r2SCAN+rVV10 predicts that Sr$_{4}$As$_{3}$ (I$\bar{4}$3d) has an imaginary part of the interband dielectric function at 3 eV of 11 and an imaginary part of the interband dielectric function at 5 eV of 9.1.

r2SCAN+rVV10 gives Sr$_{2}$CaScSe$_{4}$ (P2/m) a ħω_p of 2.86 eV, a √⟨v_F²⟩ of 5.16 ×10⁵ m/s, a product of electrical resistivity ρ and carrier mean free path λ of 31.3 ×10⁻¹⁶ Ω m², a ħω_p,min of 2.66 eV, a ħω_p (max) of 3.15 eV and a ρ × λ (best axis) of 25.8 ×10⁻¹⁶ Ω m².

r²SCAN gives YTiAs$_{2}$ (R$\bar{3}$m) an average imaginary part of the interband relative permittivity (800–2500 nm) of 23.

r²SCAN gives FePt2Al4 (R-3m) a maximum integrated spin magnetization within an atomic sphere of 2.25 μ_B.

r2SCAN+rVV10 predicts that LiC12 (P6/mmm) has a volume of 8.5 Å^3/atom.

r²SCAN gives Mg$_{6}$Pd$_{2}$Ga (Immm) a Pd 4d orbital occupancy per atom of 9.7, an occupied Pd 4d band center relative to the Fermi level of -3.48 eV, a Ga 4s orbital occupancy per atom of 1.6, an occupied Ga 4s band center relative to the Fermi level of -6.43 eV, a Ga 4p orbital occupancy per atom of 3.5 and an occupied Ga 4p band center relative to the Fermi level of -2.61 eV.

r²SCAN predicts that ThScZn$_{2}$Ga$_{2}$ (P$\bar{3}$m1) has a width of the photon-energy range with hyperbolic dispersion of 0.00 eV and an average imaginary part of the interband relative permittivity (800–2500 nm) of 32.

r²SCAN gives MnCu$_{2}$Al$_{3}$ (P4/mmm) a volume of 13.2 Å^3/atom.

r2SCAN+rVV10 gives CsK$_{2}$BiCl$_{6}$ (C2/c) an electron effective mass m$_{e}$* along the b direction of 0.79 mₑ, an electron effective mass along a direction 2° from [001] of 3.3 mₑ and a m$_{e}$* at 2° from the (100) plane normal of 9.7 mₑ.

r2SCAN+rVV10 predicts that Ba2Ag4Bi3Sb (P-4m2) has a colour parameter L* of 72, a CIELAB red-green coordinate a* of -1, a b* value of -4 and a chroma in the CIE L*a*b* colour space of 4.

r2SCAN+U predicts that Tl4MgNi4O12 (P1) has a mean Bader effective charge Q$_{B}$ of Tl of 1.57 e, a mean Bader effective charge Q$_{B}$ of Mg of 1.74 e, a mean Bader effective charge Q$_{B}$ of Ni of 1.36 e and a mean Bader effective charge Q$_{B}$ of O of -1.12 e.

r2SCAN+rVV10 gives Pb6Se5 (C2/m) an imaginary part of the interband dielectric function at 0.5 eV of 28, an imaginary part of the interband dielectric function at 0.75 eV of 29, an imaginary part of the interband dielectric function at 1 eV of 26, an imaginary part of the interband dielectric function at 1.25 eV of 17, an imaginary part of the interband dielectric function at 1.5 eV of 12 and an imaginary part of the interband dielectric function at 2 eV of 15.

r²SCAN predicts that RbBiCr$_{4}$O$_{14}$ (P2$_{1}$/c) has a shortest Cr–O distance of 1.57 Å, a shortest Bi–O distance of 2.35 Å and a shortest Rb–O distance of 3.01 Å.

r²SCAN gives Ca4Cu4Si3 (Cmcm) an absorption cross section per unit volume of a small sphere in water from 400 to 700 nm of 23 μm²/μm³ and an absorption cross section per unit volume of a small sphere in water from 700 to 1350 nm of 5.3 μm²/μm³.

r2SCAN+rVV10 predicts that CsBeMnSe$_{3}$ (Cmcm) has a ħω_p of 1.92 eV, a √⟨v_F²⟩ of 3.07 ×10⁵ m/s, a product of electrical resistivity ρ and carrier mean free path λ of 48.9 ×10⁻¹⁶ Ω m², a ħω_p,min of 0.47 eV, a ħω_p (max) of 2.50 eV and a ρ × λ (best axis) of 31.7 ×10⁻¹⁶ Ω m².

r²SCAN predicts that Ta$_{4}$Nb$_{2}$C$_{5}$ (C2/m) has a single-crystal elastic constant C46 of 31.6 GPa.

r2SCAN+rVV10 gives SrScSb (P4/nmm) a magnetic polarization J of 0.22 T and a spin polarization ratio at the Fermi level of -23 %.

r²SCAN predicts that ScRu$_{2}$Ga (P4/mmm) has a Sc 3d contribution to N(E$_{F}$) in states per eV per Sc atom of 0.23, a Ru 4d contribution to N(E$_{F}$) in states per eV per Ru atom of 1.33, a Ga 4s contribution to N(E$_{F}$) in states per eV per Ga atom of 0.018 and a Ga 4p contribution to N(E$_{F}$) in states per eV per Ga atom of 0.25.

r²SCAN predicts that Ba$_{4}$Ag$_{3}$Ga (Pmm2) has a Ba 5p orbital occupancy per atom of 6.0, an occupied Ba 5p band center relative to the Fermi level of -14.40 eV, an Ag 4d orbital occupancy per atom of 9.9, an occupied Ag 4d band center relative to the Fermi level of -4.97 eV, a Ga 4s orbital occupancy per atom of 1.7 and an occupied Ga 4s band center relative to the Fermi level of -5.74 eV.

r²SCAN gives La$_{2}$IrInC (P4/mmm) a ħω_p of 4.67 eV, a √⟨v_F²⟩ of 5.71 ×10⁵ m/s, a product of electrical resistivity ρ and carrier mean free path λ of 13.8 ×10⁻¹⁶ Ω m², a ħω_p,min of 4.40 eV, a ħω_p (max) of 5.18 eV and a ρ × λ (best axis) of 11.2 ×10⁻¹⁶ Ω m².

r2SCAN+U shifted to the HSE06 gap gives LiMn2P3O10 (P21/m) a direct absorption edge (α = 1 μm⁻¹) of 6.39 eV, a computed energy difference ΔE (absorption onset minus band gap) of 0.72 eV, a direct absorption edge (α = 10 μm⁻¹) of 7.60 eV, a direct absorption coefficient at 589 nm of 0.00 per μm and a theoretical maximum power conversion efficiency of a 0.5 μm thick solar cell from direct absorption of 0.0 %.

r²SCAN predicts that ZrNi$_{12}$Al$_{3}$ (P4/mmm) has a resistivity–mean free path product along the worst axis of 35.6 ×10⁻¹⁶ Ω m² and a spin polarization of the current of 12 %.

r²SCAN predicts that Fe$_{3}$Se$_{4}$S$_{2}$ (Pm) has an effective electron mass at 10° to the ab-plane normal of 1.2 mₑ, an electron effective mass m$_{e}$* along the b direction of 2.8 mₑ and an electron effective mass at 10° from the a axis of 7.2 mₑ.

r2SCAN+U gives LiCdMnCl$_{6}$ (P4$_{2}$nm) a mean Bader effective charge Q$_{B}$ of Li of 0.92 e, a mean Bader effective charge Q$_{B}$ of Cd of 1.24 e, a mean Bader effective charge Q$_{B}$ of Mn of 1.63 e and a mean Bader effective charge Q$_{B}$ of Cl of -0.63 e.